First-principles data

Compound	Symmetry	Case	Theory	Remark	Formation enthalpy [eV/atom]	experiment
Fe2Co3Ni3	P-4m2	-	GGA-PBE	-	-0.06	-
MgSc2Ga2	P4/mbm, #127	-	DFT-LDA	doubtful: it includes the strain energy of another functional's geometry	-0.56	-
Ga4AlP4As	Cm, #8	-	MS2	doubtful: it includes the strain energy of another functional's geometry	-0.46	-
NaLiTi2O4	C2/m, #12	-	GGA-PBEsol	doubtful: it includes the strain energy of another functional's geometry	-2.77	-
Sn3Si4	R3m, #160	-	GGA-PBE	-	0.19	-
Fe2PtPd	Pmmm	-	GGA-PBE	doubtful: it includes the strain energy of another functional's geometry	-0.13	-
K2Se3	Cmc21	-	PET-MAD-S 1.6 (machine-learned potential)	-	-0.97	-
Sc3In2GaN6	P3m1, #156	-	PET-OMAD-S (machine-learned potential)	-	-0.98	-
WAl5	P6_322, #182	-	PET-OMat-S (machine-learned potential)	-	-0.15	-
Sb2Se3	Pnma, #62	two-dimensional structure, 1-layer	PET-OMAD-S+D3(BJ) (machine-learned potential)	-	-0.05	-
WSeTe	Pm, #6	-	GGA-PBEsol	doubtful: it includes the strain energy of another functional's geometry	-0.32	-
GeSiO4	I4_1md, #109	-	r2SCAN+rVV10	-	-2.41	-
cubic AlSb	-	-	rVV10	-	-0.18	formation enthalpy -50.2 kJ/mol
Cu3VSe2S2	Cmm2, #35	-	GGA-PBE	-	-0.56	-
Ta3CN2	Amm2, #38	-	GGA-PBE	-	-0.90	-
WRe2S3Se3	-	two-dimensional structure	MACE-MPA-0 (machine-learned potential)	-	-0.43	-
CsKY2Cd2N4	I-42m, #121	-	PW91	-	-0.58	-
PtNiCuAl3	R3m, #160	-	GGA-PBEsol	-	-0.31	-
TiIn3O6	R3	-	DFT-LDA	doubtful: it includes the strain energy of another functional's geometry	-2.23	-
CrB-type VB	-	-	MACE-MPA-0 (machine-learned potential)	-	-0.82	formation enthalpy -138.49 kJ/mol (298 K)
Ge4SnSiN8	R3m, #160	-	vdW-DF-C09	-	-0.30	-
HgZn2SeTe2	Imm2, #44	-	GGA-PBEsol	-	-0.35	-
Si2CSn	I-42d, #122	-	MACE-MPA-0 (machine-learned potential)	-	0.33	-
Tl2ZnICl3	P21	-	GGA-PBE	-	-1.04	-
ZrTiInC	P-6m2, #187	-	GGA-PBEsol	-	-0.74	-
NbSSe	P6_3mc, #186	-	PBE+D3(BJ)	-	-1.02	-
AlAsN2O	Cc, #9	-	SevenNet-0 (machine-learned potential)	-	-0.88	-
Na8Ti3SnO12	C2, #5	-	PW91	doubtful: it includes the strain energy of another functional's geometry	-2.30	-
Ba3Ti2NbO9	P-3m1, #164	-	RPBE	doubtful: it includes the strain energy of another functional's geometry	-2.99	-
GeSi9C2	P3m1, #156	-	r2SCAN meta-GGA	doubtful: it includes the strain energy of another functional's geometry	0.35	-
PdAg3	I4/mmm	-	GGA-PBE	-	-0.05	-
LaSiGeNbO8	I-4m2, #119	-	WC	doubtful: it includes the strain energy of another functional's geometry	-2.56	-